compound, space group, functional, Ba 5p orbital occupancy per atom, mean energy of the filled barium 5p states measured from the Fermi level [eV], Rh 4d orbital occupancy per atom, mean energy of the filled rhodium 4d states measured from the Fermi level [eV], Ag 4d orbital occupancy per atom, mean energy of the filled silver 4d states measured from the Fermi level [eV]
monoclinic Ba6RhAg2Au, #14, r²SCAN, 6.0, -14.26, 9.1, -1.88, 9.9, -4.78